Simulation summary

Formula & Symmetry & System & Functional & Volume [A^3/atom] \\
\hline
InLiMn$_{2}$Sn$_{2}$ & Imma & - & r2SCAN & 21.5 \\
HfMgPtZn & F$\bar{4}$3m & -0.75% isotropic strain within the (001) plane & optB86b-vdW & 16.8 \\
Zn2AgInTe4 & I-42m & - & HSE06 & 31.5 \\
AsHfMgP & P2/m & - & HISS & 19.6 \\